LAK run on W2NiP3 in C2/m, monoclinic, r2SCAN-optimized geometry with lattice parameters b < c < a finished: average Fermi velocity = 3.73 ×10⁵ m/s
HSE06 run on Re7B3 in P63mc, r2SCAN structure finished: average Fermi velocity = 3.85 ×10⁵ m/s